Computed values

Formula & Space group & Case & Theory & Remark & Result \\
\hline
hydroxylated m-HfO$_2$($\bar{1}$11) with terminal and bridging OH coverages of 2.3 and 2.3 nm⁻² & - & O atom (bonded to Mo) of intact adsorbed MoOCl4, adsorbate coverage of 0.76 per nm² & r2SCAN on r2SCAN+rVV10 geometries & partly dissociated, with a bond stretched by over 18%; a bond of the surface opens; less sure, as electrons probably drifted into a level that the hole pulls down & Q$_{Bader}$ of O (final state, incl. core-hole charge) -0.51 e; Bader electron gain ΔN of the adsorbate in response to core ionization (overestimates the transferred charge) 0.33 \\
am-SiO$_2$ with a surface concentration of 4.1 Si-CH$_3$ moieties per nm² & - & O atom (in OH; bonded to H, and to C of the surface; accepting an H bond from O, donating an H bond to O) of reacted H2O2 (split into OH (on Si) and CH4O (with CH3 from the slab, with no bond to the surface)), adsorbate coverage of 0.69 per nm² & r2SCAN on r2SCAN+rVV10 geometries & one small patch, and a learned potential made the glass; other products may be lower & ground-state partial charge on O from Bader analysis -1.20 e; Q$_{Bader}$ of O (final state, incl. core-hole charge) -0.80 e; Bader electron gain ΔN of the adsorbate in response to core ionization (overestimates the transferred charge) 0.32 \\
monoclinic ZnGaInO$_4$ & P2/m, No. 10 & complex of O-site N and Ga-site Si, row-ordered Ga/Zn, charge state 0, at the O site coordinated by 2 Ga (1.90 Å) and 2 Zn (1.99–2.34 Å) & r2SCAN meta-GGA & - & Bader charge on a single O atom at 4.6 Å from the defect centre -1.27 e \\
alpha-Al$_2$O$_3$ & - & Al-site Ca, charge state -1 & r2SCAN meta-GGA & - & q$_{Bader}$(O) averaged over 3 atoms 2.1 Å from the defect center -1.62 e; q$_{Bader}$(O) averaged over 3 atoms 2.3 Å from the defect center -1.64 e; q$_{Bader}$(Al) averaged over 4 atoms 2.9 Å from the defect center 2.51 e; Bader charge on a single Al atom at 3.1 Å from the defect centre 2.51 e; q$_{Bader}$(Al) averaged over 2 atoms 3.2 Å from the defect center 2.51 e; q$_{Bader}$(O) averaged over 2 atoms 3.2 Å from the defect center -1.68 e \\